Compound	Space group	Case	Theory	Result
Ni3Sn4	No. 12	pressure: 10 GPa	r²SCAN	electronic density of states near the Fermi level (within about 0.2 eV) 0.353 states/eV per atom
Mg5S3SeTe	No. 44	under +2.25% shear between [100] and [010]	CAM-B3LYP	calculated bandgap 5.3 eV